Computed values

[transition-state theory on rev-vdW-DF2//r²SCAN+rVV10] dried non-crystalline SiO2 featuring exposed, strained Si sites and free OH groups at an areal density of 1.4 nm⁻², MoCl5 adsorbed, A = 1.45 nm², P = 10 Pa (remark: not checked against measurements; one patch of a glass that a learned potential made; the slab has a lower form): log10 of the equilibrium fractional coverage by the intact molecule, ignoring reactions (250 °C) = -7.7
[transition-state theory on optB88-vdW//r²SCAN+rVV10] bare Ru(0001), methoxo(methyl)bis(methylcyclopentadienyl)hafnium adsorbed on a full inhibitor layer of 3-hexyne (bound by hexyne → C6H9* + ½ H2; 3.2 per nm²), less one molecule per cell,, 1.57 nm² cell, gas at 10 Pa (remark: not checked against measurements; with estimated vibrations): log10 of the equilibrium fractional coverage by the intact molecule, ignoring reactions (250 °C) = -8.0
[transition-state theory on r²SCAN+rVV10] bare cobalt(0001), MoO2Cl2 adsorbed on a full inhibitor layer of acetylacetone (enol) (bound by Hacac → C5H7O2* + ½ H2; 2.7 per nm²), A = 1.47 nm², P = 10 Pa (remark: not checked against measurements; the adsorbed precursor is ionized, so this holds only at about one per cell; with estimated vibrations): log10 of the equilibrium fractional coverage by the intact molecule, ignoring reactions (400 °C) = -7.9
[transition-state theory on r²SCAN+rVV10] bare copper(111), tricarbonyl(trimethylenemethane)ruthenium adsorbed on a full inhibitor layer of iodoethane (bound by EtI → C2H5* + I*; 2.7 per nm²), less one molecule per cell,, A = 1.48 nm², P = 10 Pa (remark: not checked against measurements; with estimated vibrations): log10 of the equilibrium fractional coverage by the intact molecule, ignoring reactions (250 °C) = -6.9
[transition-state theory on ωB97M-V//r²SCAN+rVV10] a-Al2O3 with an OH site density of 7.2 sites/nm², tricarbonyl(trimethylenemethane)ruthenium adsorbed on a full inhibitor layer of aniline (bound by aniline + OH* → C6H6N* + H2O; 4.5 per nm²), less one molecule per cell,, A = 1.11 nm², P = 10 Pa (remark: not checked against measurements; one patch of a glass that a learned potential made; the slab has a lower form; with estimated vibrations): log10 of the equilibrium fractional coverage by the intact molecule, ignoring reactions (250 °C) = -9.1
[transition-state theory on r²SCAN+rVV10] bare TiN(100), hexafluoroacetylacetone (enol) adsorbed, 1.16 nm² cell, gas at 10 Pa (remark: not checked against measurements): log10 of the equilibrium fractional coverage by the intact molecule, ignoring reactions (250 °C) = 0.0
[transition-state theory on rev-vdW-DF2//r²SCAN+rVV10] bare W(110), HfCl4 adsorbed on a full inhibitor layer of 1,3-dimethylimidazol-2-ylidene (bound by IMe → C5H7N2* + ½ H2; 3.4 per nm²), less one molecule per cell,, 1.48 nm² cell, gas at 10 Pa (remark: not checked against measurements; a better pose may have been missed; with estimated vibrations): log10 of the equilibrium fractional coverage by the intact molecule, ignoring reactions (250 °C) = -7.9
[transition-state theory on r²SCAN+rVV10] hydroxylated m-ZrO2(-111) with 4.5 bridging OH/nm², tetrakis(dimethylamido)hafnium adsorbed on a full inhibitor layer of trimethoxy(propyl)silane (bound by Si(nPr)(OMe)3 + H* → SiC5H13O2* + CH4O; 2.3 per nm²), less one molecule per cell,, A = 1.33 nm², P = 10 Pa (remark: not checked against measurements; with estimated vibrations): log10 of the equilibrium fractional coverage by the intact molecule, ignoring reactions (250 °C) = -0.1
[transition-state theory on r²SCAN+rVV10] amorphous Si3N4 with 4.3 NH2 and 4.3 NH per nm², ethanol adsorbed, 1.16 nm² cell, gas at 10 Pa (remark: not checked against measurements; one patch of a glass that a learned potential made; the slab has a lower form): log10 of the equilibrium fractional coverage by the intact molecule, ignoring reactions (250 °C) = -4.6
[transition-state theory on ωB97M-V//r²SCAN+rVV10] a-HfO2 with an OH site density of 6.7 sites/nm², bis(ethylcyclopentadienyl)ruthenium adsorbed on a full inhibitor layer of butanethiol (bound by BuSH + OH* → C4H9S* + H2O; 3.3 per nm²), A = 1.19 nm², P = 10 Pa (remark: not checked against measurements; one patch of a glass that a learned potential made; with estimated vibrations): log10 of the equilibrium fractional coverage by the intact molecule, ignoring reactions (250 °C) = -5.9
[transition-state theory on HSE06-D3(BJ)//r²SCAN+rVV10] wz-CoO(0001) with 5.7 bridging OH nm⁻², as a model of the native oxide on cobalt, butylphosphonic acid adsorbed, A = 1.40 nm², P = 10 Pa (remark: not checked against measurements): log10 of the equilibrium fractional coverage by the intact molecule, ignoring reactions (250 °C) = 0.0
[transition-state theory on rev-vdW-DF2//r²SCAN+rVV10] bare molybdenum(110), (diisopropylamino)silane adsorbed on a full inhibitor layer of aniline (bound by aniline → C6H6N* + ½ H2; 2.6 per nm²), A = 1.54 nm², P = 10 Pa (remark: not checked against measurements; with estimated vibrations): log10 of the equilibrium fractional coverage by the intact molecule, ignoring reactions (250 °C) = -9.3